- c-Si, Ga_{Si}-Au_{Si}, q = 0, S = 1, approx. C3v: PBEsol on HSE06 geometries (remark: the ground state is unsure) total gold spin population 0.28 electrons, total gallium spin population 0.03 electrons, total silicon spin population 1.69 electrons